H interstitial in 3:1:2 (In:Si:Zn) amorphous In-Si-Zn oxide, 145-atom sample no. 6; DFT-r2SCAN (remark: a learned potential made the glass; not checked against measurements); mean energy over all O sites relative to the most stable form found, charge +1: 0.79 eV; standard deviation of the energy distribution over all O sites, +1 charge state: 0.38 eV
bare In0.5Ga0.5As(110), surface Ga atom (bonded to 3 As, and to S of the adsorbate; 0.6 Å below the adsorbate-free surface's top heavy atom) beside intact adsorbed EtSH, coverage 0.69 per nm²; PBEsol ΔSCF on r²SCAN+rVV10 geometries (remark: its lab check passed, but had no case like this; the alloy is an ordered stand-in); Ga 2p3/2 relative binding energy (substrate line set to zero): 0.06 eV
Ni on one Ti site 4.2 Å below the TiN(100) surface; r²SCAN+rVV10 on rescaled rev-vdW-DF2 geometries (remark: the same calculation in rev-vdW-DF2 missed its lab check on pure metals); substitution energy E_sub (Ni from FM bulk Ni, Ti to bulk Ti): 4.50 eV
reaction Mo((CH3)3CN)2Cl2* → Mo((CH3)3CN)2Cl* + Cl* on Mo(110) precovered with 3.4 C2H5 per nm², 1.75 nm² cell; RPBE//rev-vdW-DF2 (remark: the saddle has no imaginary mode on a rigid slab; the clean surface's value is doubtful); coverage-induced shift of the transition-state energy from its clean-surface value, both relative to the gas phase: 1.71 eV
thermal ALD of Cu on Cu(111) from Cu(dmap)2, then O2, then NH3, doses: 10 Pa for 2 s then 100 Pa for 10 s then 100 Pa for 10 s, with 5 s purges, dmap: 1-dimethylamino-2-propoxide; a mean-field microkinetic model on optB88-vdW//rev-vdW-DF2 (worse than guessing on published processes) (remark: this model missed its lab check; deposition by the precursor itself is probably false at low temperatures; the precursor already loosens a ligand as it lands; the model has no sink for the precursor's carbon, so any that stays limits growth; saturation is unsure, as dense layers rebuild the surface; unlimited, CVD-like growth from an endless supply of gas); net Cu deposition per ALD cycle at 200 °C: 8300 atoms/nm²; net Cu deposition per ALD cycle at 300 °C: 120000 atoms/nm²; net Cu deposition per ALD cycle at 400 °C: 120000 atoms/nm²
α-Al2O3 [R-3c], C on Al's site next to Cl on O's site, charge +1, spin 1/2, about C1 symmetry, nucleus: Al with 6 O at 1.81 to 2.04 Å, 3.03 Å from the atom with the most spin; PBEsol on HSE06 geometries (remark: the isotropic part lacks core polarization); ²⁷Al isotropic hyperfine coupling constant: 24.5 MHz; ²⁷Al anisotropic hyperfine constant b (A∥ = a + 2b): 1.89 MHz
single V atom on free-standing ML 1H-MoTe₂ with one empty Te column; r²SCAN+rVV10 (remark: not checked against measurements; leaving the opening costs more); energy barrier for passing through the monolayer from the landing site: 0.78 eV
gaseous ClOF, name: fluorooxochlorine; G0W0@ωB97X-D3(BJ)//ωB97X-D3(BJ) (remark: not checked against measurements); ionisation energy of occupied level 7, counted from the highest, degenerate levels grouped: 25.4 eV; ionisation energy of occupied level 8, counted from the highest, degenerate levels grouped: 34.5 eV; ionisation energy of occupied level 9, counted from the highest, degenerate levels grouped: 38.3 eV
bond cleavage in CH₃OH* to yield CH₂OH* and H* on Ru(101̄5) with an acetylacetonate adlayer of 1.8 ligands nm⁻², 1.69 nm² cell, acac: acetylacetonate; r²SCAN+rVV10//rev-vdW-DF2 (remark: the same calculation in rev-vdW-DF2 missed its lab check on clean surfaces' barriers; any barrier to entering the layer is left out); ETS relative to the gas-phase reactant: -0.81 eV
a-InGaO (In:Ga = 1:1), O atom (bonded to 3 In and 1 Ga; 3.23 Å from the defect) at an O vacancy holding one H (charge +1; as H on metal; the missing O was bonded to 2 In and 2 Ga; nearest metals Ga at 1.6 Å, In at 2.2 Å, In at 2.3 Å, Ga at 2.6 Å and Ga at 3.6 Å); DFT-r2SCAN (remark: not checked against measurements; a learned potential made the glass; without the cell's charged background, about 0.2 eV higher per unit of positive charge; with the core hole its sign may differ); initial-state O 1s core-level binding energy shift relative to the O average in the defect-free film: 0.03 eV; initial-state O 1s core-level binding energy shift relative to the same atom in the defect-free structure: 0.16 eV
bare (0001) face of beta-Si₃N₄, surface Si atom (bonded to 3 N, and to F of the adsorbate; 0.4 Å below the adsorbate-free surface's top heavy atom) beside intact adsorbed SF6, coverage 0.67 per nm²; HSE06 ΔSCF on r²SCAN+rVV10 geometries (remark: its lab check passed, but had no case like this; the surface is metastable, as it has a lower form; at best metastable, as a reacted form is lower); Si 2p3/2 core ionization energy (relative to the vacuum level of the surface with no adsorbate, calibrated using one experimental peak): 107.67 eV; Si 2p3/2 relative binding energy (substrate line set to zero): 0.86 eV
amorphous indium gallium zinc oxide with an atomic ratio of In:Ga:Zn = 1:3:6, O atom (bonded to 1 Ga and 2 Zn; 2.76 Å from the defect) at interstitial H (charge -1; as H on metal; nearest metals Zn at 1.7 Å, Ga at 1.9 Å, Ga at 2.8 Å, In at 2.8 Å and Zn at 2.9 Å); LAK on r²SCAN geometries (remark: such values missed their lab check; a learned potential made the glass; usually not the lowest form at this charge); ¹⁷O quadrupolar coupling constant C_Q: -3.57 MHz
α-cristobalite SiO₂(101) with a single-silanol density of 4.9 nm⁻², band of the antisymmetric C-H stretch of CH3 bonded to N (the lower in wavenumber of 2 such; 5 modes per cell) at the reacting site after the step B-O-H* + Hf(NMe2)4 → B-O-Hf(NMe2)3* + HNMe2 (earlier: BCl3 binds at O-H and loses Cl as HCl, then H2O replaces the grafted group's Cl with OH, releasing HCl (twice)), 1.6 nm² cell; r²SCAN+rVV10 (remark: not checked against measurements; the product may have lower forms); IR intensity per cell from the dynamic dipole normal to the surface: 61 km/mol
AlN (wurtzite), Zn content 16.7% and Hf content 16.7% of cation sites, (0001) film at 0% biaxial strain, one quasi-random Al32Zn8Hf8N48 cell, uniform polarization reversal through the layered hexagonal structure; r²SCAN+rVV10; mean displacement of the anion sublattice relative to the cation sublattice: 1.144 Å; path-averaged effective charge of an anion: -2.97 e
oxygen vacancy near the HfO₂/Ge(001) interface, 0.4 Å into the amorphous HfO2 from interface 1, the upper (001) face of Ge against HfO2, at a site bonded to 2 Ge + 1 Hf; DFT-r2SCAN (remark: one site in one model; one charge is only metastable; the same calculation in HSE06 missed its lab check); thermodynamic transition level ε(0/-2) relative to the Ge valence band maximum: 0.50 eV
clean GaAs(110) slab, C atom (bonded to 3 H and N; one of 4 alike) of intact adsorbed SiMe2(NMe2)2, coverage 0.74 per nm²; HSE06 ΔSCF on r²SCAN+rVV10 geometries (remark: its lab check passed, but had no case like this); C 1s core ionization energy (relative to the vacuum level of the surface with no adsorbate, calibrated using one experimental peak): 290.94 eV